r2SCAN+rVV10 gives the etch step (*Si)2(*SiH)SiH + H(g) → (*Si)(*SiH)SiH2 + *Si (H• breaking the Si-Si back bond; doped with As; As in place of a subsurface Si, two bonds from the site) on Si(100)-(2×1), with one H on each dimer atom (1.18 nm² cell) (remark: this method missed its lab check on barriers; for very heavy doping, and the dopant's effect is uncertain by about 0.1 eV; no saddle was found; semilocal DFT tends to lower or remove radicals' barriers) an activation barrier (from the start of the path) of 0.00 eV.

ωB97M-V//r2SCAN+rVV10 gives the reaction C5H9O2* + H* → tBuCOOH at a full inhibitor layer of pivalic acid (bound by tBuCOOH + OH* → C5H9O2* + H2O; 2.8 per nm²) on a-SiO₂ (4.1 OH/nm²) (supercell area of 1.45 nm²) (remark: r2SCAN+rVV10 missed its lab check on layers' densities and losses; an approximate top, which may be no true saddle; an unconfirmed saddle; one patch of a glass that a learned potential made; the saddle covers only part of the step; the slab has a lower form) an activation barrier of 1.27 eV.